Computed values

[LAK on r2SCAN geometries] amorphous In-Zn oxide (In:Zn = 5:1), In atom (bonded to 6 O; 2.78 Å from the defect) at interstitial H (charge +1; as a hydroxyl; nearest metals Zn at 2.4 Å, In at 2.6 Å, In at 2.7 Å, In at 2.8 Å and Zn at 2.8 Å) (remark: such values missed their lab check, which had only other elements; a learned potential made the glass): C_Q(¹¹⁵In) = -251 MHz
[HSE06 on r2SCAN geometries] amorphous indium zinc oxide with an atomic In:Zn ratio of 1:1, In atom (bonded to 6 O; to 5 O without the defect; 2.68 Å from the defect) (the lower in coupling of 2 such) at interstitial H (charge -1; as a hydroxyl; nearest metals Zn at 2.6 Å, Zn at 2.6 Å, In at 2.7 Å, In at 2.7 Å and Zn at 3.0 Å) (remark: such values missed their lab check, which had only other elements; a learned potential made the glass; it may ionize in a larger cell; metals trap two of the electrons, and in HSE06 such forms are almost never as stable as charge +1; includes a lasting rearrangement of the glass): C_Q(¹¹⁵In) = -180 MHz